Calculated properties

cubic TiWAl₄ [F4̄3m, #216] | DFT (r2SCAN) | density of states within about 0.4 eV of the Fermi level 0.684 states/eV per atom
orthorhombic FeNiB₂ [Pmn2₁, #31] | TPSS | density of states within about 0.4 eV of the Fermi level 0.466 states/eV per atom
orthorhombic Ti₂Ta₂CN [Cmmm, #65], superlattice with a 1 + 1 repeat | DFT-PBE | density of states within about 0.4 eV of the Fermi level 0.490 states/eV per atom
trigonal Zr₂CN [P3̄m1, #164], superlattice with a 1 + 1 repeat | PW91 | density of states within about 0.4 eV of the Fermi level 0.337 states/eV per atom
Ta2MoWN4 [P-6m2], 2 + 2 superlattice | DFT (r2SCAN) | density of states within about 0.4 eV of the Fermi level 0.395 states/eV per atom
orthorhombic SnMoNi₆ [Pmm2, #25], superlattice with a 1 + 1 repeat | LDA (VWN) | density of states within about 0.4 eV of the Fermi level 0.828 states/eV per atom
orthorhombic ZrSnSe₂S₂ [Cmmm, #65], superlattice with a 1 + 1 repeat | DFT-PBEsol | density of states within about 0.4 eV of the Fermi level 0.179 states/eV per atom
orthorhombic Hf₂Zr₂H₇O [Cmm2, #35], superlattice with a 1 + 1 repeat | AM05 (remark: doubtful) | density of states within about 0.4 eV of the Fermi level 0.288 states/eV per atom
tetragonal AgPtCuAl [P4/mmm, #123], superlattice with a 2 + 2 repeat | DFT-PBEsol (remark: doubtful: the k-mesh, or the interpolation on it, may be too coarse) | density of states within about 0.4 eV of the Fermi level 0.275 states/eV per atom
YNi2 [Fd-3m] | DFT-PBEsol | density of states within about 0.4 eV of the Fermi level 0.656 states/eV per atom
cubic Sr₂ScReO₆ [Fm3̄m, #225] | DFT (r2SCAN) | density of states within about 0.4 eV of the Fermi level 0.252 states/eV per atom
Hf4H7O [P-43m] | SCAN | density of states within about 0.4 eV of the Fermi level 0.283 states/eV per atom
CoZnOSe [P3m1] | DFT-PBEsol (remark: doubtful: the average over energy may be far from the value at the Fermi level itself, and can even change the other way) | density of states within about 0.4 eV of the Fermi level 0.642 states/eV per atom
tetragonal ordered PbGe₀.₅Si₀.₅ [P4̄m2, #115] | SCAN | density of states within about 0.4 eV of the Fermi level 0.127 states/eV per atom
hexagonal TaMoS₄ [P6̄m2, #187] | optB88-vdW (remark: doubtful) | density of states within about 0.4 eV of the Fermi level 0.333 states/eV per atom
PdPtGe2 [Pmc21], 1 + 1 superlattice | DFT (LDA) | density of states within about 0.4 eV of the Fermi level 0.303 states/eV per atom
hexagonal Ti₂MoWSe₈ [P6̄m2, #187], superlattice with a 2 + 2 repeat | DFT (LDA) | density of states within about 0.4 eV of the Fermi level 0.330 states/eV per atom
tetragonal ZrScRu₆C₂ [P4/mmm, #123], superlattice with a 2 + 2 repeat | DFT-PBEsol | density of states within about 0.4 eV of the Fermi level 0.470 states/eV per atom
orthorhombic ordered In₀.₅Ga₀.₅Sb [C222, #21] | AM05 | density of states within about 0.4 eV of the Fermi level 0.411 states/eV per atom
TiReS2TeSe [P3m1], 1 + 1 superlattice | DFT (LDA) | density of states within about 0.4 eV of the Fermi level 0.789 states/eV per atom
WMoP2As2 [Cm] | DFT (r2SCAN) | density of states within about 0.4 eV of the Fermi level 0.203 states/eV per atom
orthorhombic MnPtTeSe [Pma2, #28], superlattice with a 2 + 2 repeat | DFT-PBEsol | density of states within about 0.4 eV of the Fermi level 0.680 states/eV per atom | spin polarisation near the Fermi level -14.33 % | largest spin moment on one atom 3.277 μB
MnFeCo4Ni2 [P3m1], 1 + 1 superlattice | DFT-PBEsol | density of states within about 0.4 eV of the Fermi level 1.224 states/eV per atom | spin polarisation near the Fermi level -21.89 % | largest spin moment on one atom 2.235 μB
monoclinic TiTaWVC₂ [Pm, #6], superlattice with a 1 + 1 repeat | optB88-vdW (remark: doubtful: the average over energy may be far from the value at the Fermi level itself, and can even change the other way) | density of states within about 0.4 eV of the Fermi level 0.467 states/eV per atom